Simulation summary

Q: What does binary-encounter-Bethe (BEB) theory on Hartree-Fock orbitals with an ωB97M-V threshold give for gaseous Mo(O)MeCl (name: chloro(methyl)oxomolybdenum) (remark: not checked against measurements; Hartree-Fock's electronic state may differ from DFT's)?
A: The Maxwell-averaged electron ionisation rate coefficient ⟨σv⟩ at T_e = 2 eV is 2e-16 m³/s, the Maxwell-averaged electron ionisation rate coefficient ⟨σv⟩ at T_e = 3 eV is 1.8e-15 m³/s, the Maxwell-averaged electron ionisation rate coefficient ⟨σv⟩ at T_e = 5 eV is 1.3e-14 m³/s and the Maxwell-averaged electron ionisation rate coefficient ⟨σv⟩ at T_e = 10 eV is 7.4e-14 m³/s.

Task: estimate the DD-RSH-CAM result for titanium-site molybdenum (Mo(Ti)) in tetragonal lead titanium oxide (P4mm) (remark: a further charge may be stable).
Answer: most positive thermodynamically stable charge state 2 e and lowest stable charge state q 0.00 e

Q: What does ωB97M-V//ωB97X-D3(BJ) give for the reaction Ge(SiH3)4⁺(g) → Ge(SiH3)3⁺(g) + SiH3(g) (remark: not checked against measurements)?
A: The dissociation energy at 0 K is 1.39 eV.

Task: estimate the RPBE on rescaled PBEsol geometries result for the close-packed B-type step (triangular microfacet) on the (111) surface of copper (Fm-3m) (single-layer height, without reconstruction) (remark: the same calculation in r2SCAN+rVV10 missed its lab check).
Answer: isolated-ledge energy per unit length extrapolated from vicinal surfaces with 5.1–13.8 Å wide terraces 83.3 meV/Å

Task: estimate the ωB97M-V//PBE0-D3(BJ) result for the gas-phase reaction [GaH2Me]2 → 2 GaH2Me (remark: not checked against measurements).
Answer: dissociation enthalpy at 298 K 95.1 kJ/mol, ΔG (298 K, 1 bar) 49 kJ/mol, ΔG (500 K, 1 bar) 16 kJ/mol and ΔG (700 K, 1 bar) -15 kJ/mol

Q: What does HSE06-D3(BJ)//r²SCAN+rVV10 give for the reaction O-Ru(C5H5)* + HCOOH → O-Ru(O2CH)* + CpH (co-reactant's ligand exchange; following O-H* + RuCp2 → O-Ru(C5H5)* + CpH; the grafted Ru is bonded to one O and one OH of the surface) on α-cristobalite SiO2(101) surface with a single-silanol density of 4.9 nm⁻² (surface supercell of 1.63 nm²) (remark: not checked against measurements)?
A: The adsorption energy before reaction (negative if bound) is -0.97 eV.

Q: What does rev-vdW-DF2 with HSE06 band edges give for Ta on Mo's site in 3R-MoS2 (R3m) (with the pure elements as reservoirs) (remark: not checked against measurements)?
A: The E_form (E_F at midgap) is -1.06 eV and the equilibrium charge state for a mid-gap Fermi level is -1 e.

Q: What does PBEsol on r²SCAN+rVV10 geometries give for a P4mm PbZr0.5Ti0.5O3(001) ferroelectric capacitor with RuO2-terminated SrRuO3(001) top and bottom electrodes in short circuit (17 cation planes thick, ending in PbO, ordered alloy, cubic perovskite SrRuO3 strained to fit the film, abrupt single-domain model) (remark: the same calculation in r2SCAN+rVV10 missed its lab check; sensitive to spin; includes any change in the interface's bonding)?
A: The change in electron Schottky barrier height on polarization reversal (P away from minus toward the electrode) is 1.05 eV.

Q: What does RPBE on rescaled r²SCAN geometries give for a free-standing wire, 0.44 nm across and running along [110], of tantalum metal (Im-3m) (4 atoms/cell) (remark: not checked against measurements; run without spin, though it may be magnetic)?
A: The formation energy per atom relative to the parent bulk crystal at 0 K is 2.612 eV atom⁻¹ and the effective surface energy γ_eff at 0 K (excess energy per nominal area) is 2.52 J/m^2.

Q: What does r2SCAN give for an O atom (bonded to 2 In and 1 Zn; 4.00 Å from the defect) at interstitial H (charge +1; as a hydroxyl; nearest metals Ga at 2.4 Å, Zn at 2.8 Å, In at 2.8 Å, In at 3.4 Å and In at 3.5 Å) in amorphous mixed oxide of indium, gallium and zinc in the atomic proportions 2:3:1 (remark: such values missed their lab check; a learned potential made the glass)?
A: The C_Q(¹⁷O) is 4.18 MHz and the asymmetry parameter of the nuclear quadrupole interaction is 0.32.

Task: estimate the RPBE//rev-vdW-DF2 result for Al(N(CH3)2) adsorbed on Al/Sc-terminated Al3Sc(111) (remark: the same calculation in rev-vdW-DF2 missed its lab check).
Answer: E_form using solid Al and CH4, NH3 and H2 gases as references 1.80 eV

Task: estimate the B2GP-PLYP-D3(BJ)//ωB97X-D3(BJ) result for electron-induced heterolytic cleavage of gas-phase PdS into the Pd cation and the S anion (remark: not checked against measurements; includes a large, rough spin-orbit shift).
Answer: thermodynamic threshold energy at 0 K 9.04 eV

Q: What does RPBE//rev-vdW-DF2 give for the surface reaction SiI3CH3* → SiI2CH3* + I* on the Si-terminated PtSi(011) surface (axes b < a < c) (remark: not checked against measurements)?
A: The reaction energy with each species adsorbed separately is -1.58 eV.

Task: estimate the PBE0-D3(BJ)//ωB97X-D3(BJ) result for the gas-phase dissociative electron attachment e⁻ + WF5(NH2) → WF5⁻ + NH2 (remark: not checked against measurements).
Answer: thermodynamic threshold energy at 0 K 1.08 eV

Task: estimate the r2SCAN result for an O atom (bonded to 1 In, 1 Ga and 1 Zn; 2.96 Å from the defect) at an O vacancy holding one H (charge -1; as H on metal; the missing O was bonded to 2 Ga and 1 Zn; nearest metals Ga at 1.6 Å, Zn at 2.0 Å, In at 3.0 Å, Zn at 3.2 Å and Zn at 3.4 Å) in amorphous mixed oxide of indium, gallium and zinc in the atomic proportions 1:1:2 (remark: not checked against measurements; a learned potential made the glass; it may ionize in a larger cell; metals trap two of the electrons, and in HSE06 such forms are almost never as stable as charge +1; includes a lasting rearrangement of the glass; without the cell's charged background, about 0.2 eV higher per unit of positive charge; with the core hole its sign may differ).
Answer: initial-state ΔBE(O 1s) vs. the O mean in the defect-free film -0.30 eV and initial-state oxygen 1s core-electron binding energy minus that of the same atom without the defect -0.11 eV

Q: What does HSE06 on r²SCAN geometries give for an In atom (neighbours O at 2.14, 2.14, 2.15, 2.18 and 2.22 Å; nearest metal Zn at 3.02 Å; 4.5 Å from the defect) at an O vacancy (charge +1; the missing O was bonded to 3 In and 1 Zn; nearest metals In at 2.1 Å, In at 2.3 Å, Zn at 2.6 Å, In at 2.7 Å and Zn at 2.9 Å) in amorphous In-Ga-Zn oxide (In:Ga:Zn = 3:1:1) (remark: not checked against measurements; a learned potential made the glass; it may ionize in a larger cell; this method's Ga and In couplings were 30 to 70% too small in two measured radicals; the isotropic part lacks core polarization; this form is never the stable one in HSE06)?
A: The isotropic ¹¹⁵In HFCC is 157 MHz, the ¹¹⁵In hyperfine interaction along the principal axis of weakest coupling is 156 MHz, the principal hyperfine parameter A_ii of ¹¹⁵In (second largest in magnitude) is 157 MHz and the principal value of A(¹¹⁵In) with the largest magnitude is 157 MHz.

Q: What does r2SCAN give for gallium-site mercury (Hg(Ga)) in gallium(III) nitride (lowest-energy configuration for each charge state) (remark: not checked against measurements)?
A: The V_rel (q = 0) is 9.7 Å3, the dE_f/dε for biaxial strain in the (001) plane, tension positive, q = 0 is -143 meV/%, the strain sensitivity of the defect formation energy under [100] uniaxial tensile stress, signed minimum over orientations (q = 0) is -82 meV/% and the highest slope of formation energy vs. tensile strain among defect orientations, uniaxial stress along [100], charge 0 is -32 meV/%.

Task: estimate the PBEsol on HSE06 geometries result for an oxygen interstitial next to hafnium-site silicon (O(i)–Si(Hf)) in monoclinic hafnium dioxide (spin-1/2 center with charge +1 and roughly C1 symmetry).
Answer: combined contribution of all hafnium atoms to the net spin magnetisation 0.00 electrons, combined contribution of all oxygen atoms to the net spin magnetisation 1.00 electrons and combined contribution of all silicon atoms to the net spin magnetisation -0.01 electrons

Q: What does HSE06-D3(BJ)//r²SCAN+rVV10 give for the reaction Si-H* + HfCp(NMe2)3 → Si-NMe2* + HfH(C5H5)(NMe2)2 (ligand's swap with surface hydrogen) on 2×1-reconstructed Si(100) with each dimer atom terminated by one H (surface supercell of 1.18 nm²) (remark: not checked against measurements)?
A: The adsorption energy before reaction (negative if bound) is -0.81 eV, the net reaction energy including product desorption, from separated reactants to separated products is 0.26 eV, the reaction energy to the adsorbed product state, referenced to the separated reactants, before desorption is -0.47 eV and the energy cost of desorbing the gaseous product from the surface is 0.73 eV.

Q: What does r2SCAN give for an O atom (bonded to 1 In and 2 Ga; 3.97 Å from the defect) at an O vacancy holding two H (charge 0; as two H on metals; the missing O was bonded to 1 In, 1 Ga and 1 Zn; nearest metals Zn at 2.6 Å, In at 2.6 Å, Ga at 2.7 Å, Zn at 2.9 Å and Zn at 3.2 Å) in amorphous InGaZnO4 of low density (5.53 g/cm³) (remark: not checked against measurements; a learned potential made the glass; with the core hole its sign may differ)?
A: The initial-state ΔBE(O 1s) vs. the O mean in the defect-free film is 0.35 eV and the initial-state oxygen 1s core-electron binding energy minus that of the same atom without the defect is 0.16 eV.

Q: What does ωB97M-V/SMD//B3LYP-D4 with 12 explicit outer waters plus a DLPNO-CCSD(T) correction found without them give for the reaction [Ge(OH)6]²⁻ + HF ⇌ [GeF(OH)5]²⁻ + H2O in aqueous solution (remark: not checked against measurements, and ωB97M-V/SMD's mean absolute error on binding constants is 1.8 log units)?
A: The common logarithm of the reaction equilibrium constant at 25 °C is 5.7.

Task: estimate the ωB97M-V/SMD//B3LYP-D4 result for the aqueous cleavage of the Si-O bond of SiF2-O in the ring SiF2O(SiH2O)3 (a cluster model of SiO2) by HF (3 extra explicit H2O, [etchant] = 1 M, associative pathway) (remark: this method missed its lab check).
Answer: ΔG‡ component at 25 °C from the electronic energy in vacuum 39.9 kJ/mol, implicit solvation contribution to the free energy barrier at 25 °C -64.0 kJ/mol, ΔZPE‡ at 25 °C 9.2 kJ/mol, thermal enthalpy contribution to the Gibbs free energy of activation at 25 °C -1.2 kJ/mol and −TΔS contribution to ΔG‡ at 25 °C 58.4 kJ/mol

Q: What does PBEsol ΔSCF on r²SCAN+rVV10 geometries give for an S atom (bonded to 2 H, and to Ni of the surface) of intact adsorbed H2S on bare NiAl(110) (coverage 1.08 per nm²) (remark: its lab check passed, but had no case like this)?
A: The sulfur 2p3/2 electron binding energy below the Fermi level after calibration against a single experimental peak is 163.94 eV.

Q: What does harmonic transition-state theory on optB88-vdW//rev-vdW-DF2 give for the elementary step COOH* + * → CO* + OH* on Al-terminated RuAl(100) (remark: the same calculation in rev-vdW-DF2 missed its lab check on barriers)?
A: The base-10 logarithm of the forward reaction rate constant in s⁻¹ at 200 °C is 7.2, the base-10 logarithm of the forward reaction rate constant in s⁻¹ at 300 °C is 8.1, the base-10 logarithm of the forward reaction rate constant in s⁻¹ at 400 °C is 8.8 and the log10 of the backward rate constant in site⁻¹ s⁻¹ at 300 °C and unit coverages is 3.0.

Task: estimate the r2SCAN result for amorphous indium gallium oxide (In:Ga = 1:5 in atomic ratio) with interstitial hydrogen (charge +1, hydroxyl configuration, O coordinated to Ga at 1.85 Å and In at 2.12 Å, second-nearest O to H at 1.54 Å) (remark: a learned potential made the glass; this method's wavenumbers just missed their lab check).
Answer: harmonic vibrational frequency of the O-H stretch 2652 cm⁻¹, O-H bond length 1.019 Å and Bader atomic charge of H 0.63 e

Task: estimate the ωB97X-D3(BJ) result for gaseous SnCl3(acac)⁺ (doublet, cation of: (acetylacetonato)trichlorotin).
Answer: ZPE correction 3.135 eV

Q: What does r2SCAN give for an O atom (bonded to 3 In and 1 Zn; 3.67 Å from the defect) at interstitial H (charge +1; as a hydroxyl; nearest metals Zn at 2.5 Å, Zn at 2.6 Å, Zn at 2.6 Å, Zn at 2.7 Å and Zn at 2.7 Å) in amorphous In-Zn oxide (In:Zn = 1:1) (remark: such values missed their lab check; a learned potential made the glass; the structure isn't a minimum in HSE06; includes a lasting rearrangement of the glass)?
A: The C_Q(¹⁷O) is 3.24 MHz and the asymmetry parameter of the nuclear quadrupole interaction is 0.67.

Task: estimate the r2SCAN result for Sc-substituted polar orthorhombic Hf0.5Zr0.5O2 with Sc on 6.25% of cation sites and 1.56% of the O sites vacant to compensate it (stress-free, Hf15Zr15Sc2O63 SQS supercell, one configuration) (remark: not checked against measurements).
Answer: a lattice parameter 5.257 Å, b-axis length 5.051 Å and c-axis length 5.089 Å

Task: estimate the ωB97M-V//ωB97X-D3(BJ) result for the gas-phase dissociation Ru(allyl)Br(CO)2⁺ → Ru(allyl)Br(CO) + CO⁺ (remark: not checked against measurements).
Answer: dissociation energy at 0 K 7.28 eV

Q: What does ωB97M-V/SMD//B3LYP-D4 give for the first transition state in the aqueous cleavage of the Si-O bond of Si(OSiH3)2(CH3)-OSiH3 (a cluster model of a low-k organosilicate) by acid hydrolysis with H3O⁺ (3 further explicit waters, etchant at 1 mol/L, associative path; at this point: Si-O forms and H transfer)?
A: The Wiberg bond index of the Si–O bond to the leaving group is 0.46, the IAO partial charge of the central Si is 1.77 e, the IAO charge on the leaving O is -0.89 e and the bond order (Wiberg) of the nascent Si–O bond is 0.31.

Task: estimate the ωB97X-D3(BJ) result for gaseous TiEt⁻ (triplet, anion of: ethyltitanium).
Answer: ZPE correction 1.679 eV, lowest normal-mode frequency (harmonic) 132 cm⁻¹ and highest vibrational frequency in the harmonic approximation 3068 cm⁻¹

Q: What does RPBE on r²SCAN geometries give for vacancy-assisted manganese migration in hafnium mononitride (Fm-3m) (N-site substitutional–vacancy pair, vacancy also on the N site) (remark: not checked against measurements; activation energies built on it missed their lab check)?
A: The migration barrier in all three dimensions is 2.15 eV and the peak energy of the highest impurity–vacancy exchange step, measured from the most strongly bound impurity–vacancy pair is 1.71 eV.